crystal & symmetry & system & functional & remark & result \\
\hline
CrB-type CaSi & - & - & TPSS & doubtful & Fermi-surface average of v_F 3.550 10⁵ m/s \\
TiHfN2 & P-6m2, hexagonal & - & PW91 & doubtful & Fermi-surface average of v_F 4.017 10⁵ m/s \\
YVCoCu & Amm2 & on the lattice of YVCoAu & GGA-PBEsol & - & Fermi-surface average of v_F 1.947 10⁵ m/s \\
AgCa & Cmcm, orthorhombic & - & SCAN & - & Fermi-surface average of v_F 5.834 10⁵ m/s \\
Mo2RhPt & Pmm2 & +0.8% biaxial strain in the (100) plane & r²SCAN & doubtful & Fermi-surface average of v_F 4.281 10⁵ m/s \\
Ag & Im-3m & - & LDA & - & Fermi-surface average of v_F 13.95 10⁵ m/s; elastic constant C11 126.5 GPa; elastic constant C12 139.1 GPa; elastic constant C44 74.85 GPa \\
TaInO2 & P-6m2 & - & GGA-PBEsol & doubtful & Fermi-surface average of v_F 4.434 10⁵ m/s \\
MoTiN2 & P-3m1, trigonal & on the lattice of ZrMoN2 & GGA-PBEsol & - & Fermi-surface average of v_F 3.407 10⁵ m/s \\
AuAlOSe & Pmm2 & - & PBE+D3(BJ) & - & Fermi-surface average of v_F 5.586 10⁵ m/s \\
VTe2 & P-3m1 & - & GGA-PBE & - & Fermi-surface average of v_F 2.687 10⁵ m/s; highest spin moment of any atom 0.916 Bohr magnetons \\
ZrHfN2 & P-6m2, hexagonal & +0.75% biaxial strain in the (10-10) plane & LDA & doubtful & Fermi-surface average of v_F 4.751 10⁵ m/s \\
PbIr3 & Pm-3m, cubic & - & r²SCAN & doubtful & Fermi-surface average of v_F 2.314 10⁵ m/s \\